crystal & space group & system & functional & remark & result \\
\hline
α-cristobalite SiO2(101) with 4.9 single silanols per nm² & - & band of the O-H stretch of hydrogen-bonded OH bonded to Si (mixed with the O-H stretch of weakly hydrogen-bonded OH bonded to Hf and Si; the lower in wavenumber of 2 such; one mode per cell) at the reacting site after the step O-HfCl3* + HCOOH → O-HfCl2(O2CH)* + HCl (earlier: HfCl4 binds at O-H and loses Cl as HCl), 1.6 nm² cell & r²SCAN+rVV10 & such values missed their lab check in r2SCAN+rVV10; the product may have lower forms & harmonic wavenumber 3611 cm-1; harmonic wavenumber with D in place of H 2629 cm-1 \\
wurtzite GaN & P63mc & interstitial Li, charge +1, C3v symmetry, local vibrational mode: the 2nd highest of 2, in a phonon gap & RPBE at r²SCAN's lattice & its lab check passed, but had no case like this & harmonic wavenumber 487 cm-1 \\